Q: What does DFT (LDA) give for the neutral Se vacancy in a sheet of ordered GeS0.5Se0.5 (32-atom supercell)?
A: The ionisation energy is 4.7 eV.

Task: estimate the HISS result for the (001) surface plane of Al4 Cu2 Ti3 in No. 12 (13.5 Å slab) (remark: doubtful: it includes the strain energy of another functional's geometry).
Answer: surface formation energy 1.9 J m⁻²

Task: estimate the HISS result for Si substituting for In (next to 2 Ga and 10 In) in In6Ga in C2/m (1 in 24) (remark: doubtful).
Answer: N(E) within ~0.4 eV of EF 0.363 states/eV per atom

Q: What does r2SCAN+rVV10 give for Mn1 Rb2 Se2 in No. 72 (remark: not the ground state)?
A: The largest local spin magnetic moment μ_spin is 4.461 μ_B.

Q: What does AM05 give for Li replacing Ag (next to 4 Ag and 12 Au) in Ag3 Au8 Sr1 in No. 8 (11.1% Li-doped)?
A: The N(E) within ~0.4 eV of EF is 0.246 states/eV per atom.

Q: What does hybrid DFT (HSE06) give for the (010) surface of In3AlN2As2 in Cm (3.6 Å film)?
A: The computed Eg is 2.3 eV.

Q: What does HISS give for Al1 Cu5 Pt4 in No. 2?
A: The N(E) within ~0.4 eV of EF is 0.215 states/eV per atom.

Q: What does hybrid DFT (HSE06) give for Ca5 Pd2 in No. 15?
A: The computed Eg is 0.0 eV.

Q: What does optB86b-vdW give for a (101) film of Al4 Au1 Pd1 (approx. thickness: 14 Å, orientation: {111} (parent cubic basis))?
A: The computed Eg is 0.0 eV.

Task: estimate the hybrid DFT (HSE06) result for Ag1 Cu1 In4 Sb2 Se4 in No. 21 (remark: doubtful: it includes the strain energy of another functional's geometry).
Answer: ΔE_mix vs. I-4m2 CuIn2SbSe2 and I-4m2 AgIn2SbSe2 -0.409 meV per atom

Task: estimate the TM result for Pb replacing Al in Al1 Ga1 N1 P1 in No. 115 (1/8 substitution) (remark: doubtful: it includes the strain energy of another functional's geometry).
Answer: substitution energy 3.1 eV

Task: estimate the r2SCAN+rVV10 result for Ta substituting for W in W2OF8 in C2/m (1 in 6) (remark: doubtful).
Answer: substitution energy -3.7 eV

Task: estimate the DFT (r2SCAN) result for As replacing Se (site 4 of 4) in Mg3 Pb4 S3 Se4 in No. 8 (1/12 substitution) (remark: doubtful: the moment doesn't fit the electron count, so bands are partly filled on this k-mesh).
Answer: net magnetic moment of the simulation cell (spin only) 0.556 μ_B and largest local spin magnetic moment μ_spin 0.126 μ_B

Q: What does hybrid DFT (HSE06) give for Hf2ZrC2N in P-3m1?
A: The N(E) within ~0.2 eV of EF is 0.132 states/eV per atom.

Task: estimate the optB88-vdW result for In replacing Ti in δ′-Ti2N (1/20 substitution) (remark: doubtful: it includes the strain energy of another functional's geometry).
Answer: substitution energy 3.6 eV

Task: estimate the revTPSS result for the neutral Pa vacancy in P4 Pa3 in No. 220 (28-atom supercell, Pa-rich conditions) (remark: doubtful: it includes the strain energy of another functional's geometry).
Answer: energy of formation 4.4 eV